Simulation summary

K<sub>18</sub>BiP<sub>5</sub> (P-6m2) | r2SCAN+rVV10 | atomic volume 35.9 Å^3/atom
MnFe (Pnma), (102)-oriented surface, spin-paired calculation | PBEsol | electron work function 4.80 eV
monoclinic RuAg3Cl6 (C2/m) | r2SCAN+rVV10 | formation energy from the elements -0.71 eV/atom
CeNb2Sb4 (P4/nmm) | the learned potential PET-OMATPES, at its own relaxed structure and not DFT's | equilibrium volume predicted by a machine-learned interatomic potential 24.66 Å^3/atom | formation energy ΔE<sub>f</sub> with structures relaxed and evaluated by a machine-learned interatomic potential -0.406 eV/atom | ΔE<sub>MLIP</sub> vs. competing phases (all phases MLIP-relaxed) 239 meV atom⁻¹
Nb<sub>4</sub>B (Pmc2<sub>1</sub>) | r2SCAN | magnetic moment per atom 0.00 Bohr magnetons per atom
Mn<sub>5</sub>PtAs<sub>2</sub> (P-4m2) | r2SCAN+rVV10 | volumetric mass density 8.43 g/cc | E<sub>compound</sub> − E<sub>competing</sub> phases 39 meV atom⁻¹ | cohesive energy (E<sub>coh</sub>) 4.13 eV/atom | Fermi-level density of states 0.31 per eV per atom
MgZnS2 (I-42d), (102) surface | r2SCAN+rVV10 | E<sub>surf</sub> 0.72 J m-2
Nb<sub>4</sub>V<sub>3</sub>Mn<sub>11</sub> (P-3m1), (01-13)-oriented surface | r2SCAN | E<sub>surf</sub> 2.34 J m-2
TeO<sub>2</sub> (Fm-3m) | r2SCAN+D4 | magnetic moment per atom 0.00 Bohr magnetons per atom
Ru3Au5 (Pmmn) | r2SCAN | atomic volume 16.1 Å^3/atom
La<sub>2</sub>NbO<sub>5</sub> (P4/m) | r2SCAN (remark: the magnetic order is undecided) | maximum local moment m<sub>max</sub> 0.27 Bohr magnetons | saturation magnetization 0.02 T | absolute spin polarisation at the Fermi level 78 % | energy change from FM to the most stable non-FM ordering -3 meV per magnetic atom
CuHg<sub>2</sub>AlS<sub>4</sub> (I-4) | r2SCAN | rigidity modulus 24 GPa | modulus of elasticity 64 GPa
NbMnC (P4/nmm) | PBEsol | atomic volume 11.3 Å^3/atom
K<sub>3</sub>SrF<sub>5</sub> (Cm) | r2SCAN | magnetic moment per atom 0.00 Bohr magnetons per atom
CuAu<sub>2</sub>GeP<sub>2</sub> (P-1) | r2SCAN+rVV10 | magnetic moment per atom 0.00 Bohr magnetons per atom
CrGe<sub>4</sub> (C2) | r2SCAN | magnetic moment per atom 0.00 Bohr magnetons per atom
LaAsSe (C2/m) | r2SCAN+rVV10 | atomic volume 25.7 Å^3/atom
cubic double perovskite Ba<sub>2</sub>BiSbO<sub>6</sub> | derived from the RPA on the volume (on r2SCAN's orbitals) | ρ<sub>RPA</sub> 7.43 g/cc
AsF (P2<sub>1</sub>) | r2SCAN+rVV10 | volumetric mass density 4.27 g/cc | E<sub>compound</sub> − E<sub>competing</sub> phases 13 meV atom⁻¹ | cohesive energy (E<sub>coh</sub>) 3.49 eV/atom
BaSrTiF<sub>6</sub> (C2/m) | r2SCAN+U | maximum local moment m<sub>max</sub> 1.35 Bohr magnetons | saturation magnetization 0.00 T | energy change from FM to the most stable non-FM ordering -15 meV per magnetic atom
Mg4Se3S (R3m) | HSE06 | calculated minimum vertical gap between the valence and conduction bands 3.69 eV
MnIrGa<sub>2</sub> (I4/mmm) | PBEsol | magnetic moment per atom 0.00 Bohr magnetons per atom
Cu<sub>4</sub>ZnO<sub>3</sub> (Pmmm) | r2SCAN | volumetric mass density 6.79 g/cc | E<sub>compound</sub> − E<sub>competing</sub> phases 67 meV atom⁻¹ | cohesive energy (E<sub>coh</sub>) 3.92 eV/atom | Fermi-level density of states 0.13 per eV per atom
La<sub>5</sub>Th<sub>8</sub>PuAm (P3m1) | r2SCAN | atomic volume 33.4 Å^3/atom